Computed values

monoclinic K<sub>2</sub>SrZn<sub>2</sub>S<sub>4</sub> (space group C2/m) | DFT-r2SCAN | ΔH<sub>f</sub> -1.45 eV atom⁻¹
CoNi<sub>2</sub>, thin film exposing the (001) face, about 10 Å thick, with Pt for the outermost Ni | AM05 | electronic DOS in a window of about ±0.2 eV centered on the Fermi energy 1.429 states/eV per atom | spin polarization near the Fermi level -71.56 % | largest local spin magnetic moment μ<sub>spin</sub> 1.819 μ_B